Calculations on a neutral O vacancy (4-fold site) in CaWO4 (P2/c) (24-atom cell, from the pure elements) with r²SCAN+D3(BJ) yield a formation energy E_f of 5.6 eV.

Calculations on neutral Vac_Se (site 4 of 7) in BaAl4Se7 (Pc) (vs. pure elements, 24 atoms/cell) with LAK (remark: doubtful: it includes the strain energy of another functional's geometry) yield a formation energy E_f of 3.1 eV.

Calculations on neutral As_i in RbNaPtAs2 (C2/c) (vs. pure elements, 30 atoms/cell) with HSE06 (remark: doubtful: it includes the strain energy of another functional's geometry) yield a formation energy E_f of 1.3 eV.

With r2SCAN, we obtain for neutral H_i in CoPd6Zn (P4/mmm) (vs. pure elements, 32 atoms/cell) a formation energy E_f of -0.1 eV.

Calculations on neutral Sn_Ge (next to 4 Sn) in Si7Ge3Sn4 (P1) (vs. pure elements, 28 atoms/cell) with HSE06 (remark: doubtful: it includes the strain energy of another functional's geometry) yield a formation energy E_f of 0.4 eV.

With PBEsol, we obtain for neutral H_i in Ca6ZrSe8 (Fm-3m) (vs. pure elements, 30 atoms/cell) a formation energy E_f of 1.5 eV.

With r2SCAN, we obtain for neutral In_i in InGa6P7 (P1) (vs. pure elements, 28 atoms/cell) (remark: doubtful) a formation energy E_f of 4.7 eV.

With optB86b-vdW, we obtain for a neutral Cu interstitial in Tl2O (R-3m) (24-atom cell, O-rich) (remark: doubtful: it includes the strain energy of another functional's geometry) a formation energy E_f of 1.0 eV.

With r2SCAN, we obtain for neutral Vac_Te (site 3 of 4) in MgCd5S2Te4 (Cm) (vs. pure elements, 24 atoms/cell) a formation energy E_f of 2.7 eV.

Calculations on neutral Ti_Sn in MgTi2Sn (P4/mmm) (vs. pure elements, 32 atoms/cell) with LDA (remark: doubtful: it includes the strain energy of another functional's geometry) yield a formation energy E_f of 1.7 eV.

Calculations on neutral Vac_Hf in HfZr2Pd (P4/mmm) (vs. pure elements, 32 atoms/cell) with r²SCAN-L (remark: doubtful: it includes the strain energy of another functional's geometry) yield a formation energy E_f of 2.8 eV.

With HSE06, we obtain for a neutral W-on-Ta antisite (site 2 of 3) in Ta3W2Mo3P8 (Pm) (32-atom cell, from the pure elements) (remark: doubtful: it includes the strain energy of another functional's geometry) a formation energy E_f of 1.3 eV.

Calculations on neutral W_Mo (site 7 of 7) in ordered W0.25Mo1.75N (Pmm2) (vs. pure elements, 24 atoms/cell) with PBEsol yield a formation energy E_f of 0.3 eV.

With optB88-vdW, we obtain for neutral Vac_Al (site 1 of 2) in PdAl3 (Pnma) (32-atom supercell, Pd-rich conditions) (remark: doubtful: it includes the strain energy of another functional's geometry) a formation energy E_f of 0.3 eV.

With r²SCAN+SOC, we obtain for neutral Vac_Pt (12-fold site) in Sc2Pt3CuSi4 (P-4m2) (vs. pure elements, 40 atoms/cell) a formation energy E_f of 2.7 eV.

With HSE06, we obtain for neutral Vac_Au in Ni2AuInSb (P3m1) (vs. pure elements, 45 atoms/cell) (remark: doubtful: it includes the strain energy of another functional's geometry) a formation energy E_f of 0.9 eV.